DFT results

r2SCAN + one-dimensional multiphonon theory with HSE06 coupling gives the iridium interstitial (Ir_i) in monoclinic HfO2 in P21/c, #14 (total magnetization (μB): 0 for q = +3, 1 for q = +2) (remark: a lower electronic state was found; the host also self-traps holes; the repulsion is overstated; such values missed their lab check badly, and real capture can be far faster) a direct nonradiative multiphonon hole capture cross section at room temperature, initial charge state +2 of 2.5e-20 cm².